DFT results

[HSE06] Cs2LuAgBr6 [Fm-3m]: ΔHf = -1.79 eV per atom
[PBEsol] AgNi2Co3 [P4/mmm]: ΔHf = 0.20 eV per atom
[HSE06] Ir₄GeSi [P4mm, tetragonal]: ΔHf = -0.17 eV per atom
[LDA] In₇P₂Sb₅ [R3m, rhombohedral] (remark: doubtful: it includes the strain energy of another functional's geometry): ΔHf = -0.08 eV per atom
[LDA] Heusler MgNi2In [Fm-3m]: ΔHf = -0.25 eV per atom
[PET-OMAD-S (machine-learned potential)] VMoSiGe [Pmm2, orthorhombic]: ΔHf = -0.23 eV per atom
[LDA] Zr₂AlB₆ [R3̄m, rhombohedral]: ΔHf = -0.69 eV per atom
[r2SCAN] LiInTe₂ (lithium indium ditelluride) [P3̄m1, trigonal]: ΔHf = -0.67 eV per atom
[PBEsol] AgCu₄Sn [F4̄3m, cubic]: ΔHf = 0.01 eV per atom
[r2SCAN] MgZn₅S₆ [P3m1, trigonal]: ΔHf = -1.10 eV per atom
[PET-OMAD-S (machine-learned potential)] Mg₃HfZr₅ [Cm, monoclinic]: ΔHf = 0.06 eV per atom
[WC] SnGe2C5 [R3m] (remark: doubtful: it includes the strain energy of another functional's geometry): ΔHf = 1.02 eV per atom
[HSE06+D3(BJ)] In₂Ga₂S₃Se [Cm, monoclinic]: ΔHf = -0.72 eV per atom
[HSE06] CdTl₄Sb₄Se [R3m, rhombohedral]: ΔHf = -0.05 eV per atom
[HSE06] Nb₆InBi [Pm3̄, cubic]: ΔHf = -0.08 eV per atom
[HSE06] CaGa₃Al₄ [P4/mmm, tetragonal]: ΔHf = -0.17 eV per atom
[PBEsol] CaPbN₂ [I4̄2d, tetragonal]: ΔHf = -0.04 eV per atom
[r2SCAN] Hg₃Se₂Te [C2, monoclinic]: ΔHf = -0.22 eV per atom
[LDA] MgPdCuGe [F4̄3m, cubic]: ΔHf = -0.35 eV per atom
[PBEsol] CaNiF₆ [R3̄, rhombohedral]: ΔHf = -2.39 eV per atom
[r2SCAN] SrCdO₂ [P4/mmm, tetragonal]: ΔHf = -1.95 eV per atom
[SCAN+rVV10] Cr₄N [Cmmm, orthorhombic]: ΔHf = 0.07 eV per atom
[PBEsol] GaAl₆As₇ [R3m, rhombohedral]: ΔHf = -0.42 eV per atom
[r2SCAN+SOC] SrCd2PtPb [I4mm]: ΔHf = -0.47 eV per atom
[r2SCAN] ZrCoCuZn [F4̄3m, cubic]: ΔHf = -0.20 eV per atom
[WC] RbKLaYO₄ [P2/m, monoclinic]: ΔHf = -2.92 eV per atom
[WC] Ta₂AsPO₁₀ [P4̄m2, tetragonal] (remark: doubtful: it includes the strain energy of another functional's geometry): ΔHf = -2.27 eV per atom
[PET-OMAD-S (machine-learned potential)] KAg₂ [Imma, orthorhombic]: ΔHf = 0.15 eV per atom
[PBEsol] HfZnAl₂ [I4/mmm, tetragonal]: ΔHf = -0.24 eV per atom
[HSE06] In4AsPBi2 [I-4]: ΔHf = -0.18 eV per atom
[PBEsol] InGe2Te3 [P-3m1]: ΔHf = -0.15 eV per atom
[PBEsol+D3(BJ)] Mg₂Cd₂Se₃S [P1, triclinic] (remark: doubtful: it includes the strain energy of another functional's geometry): ΔHf = -0.85 eV per atom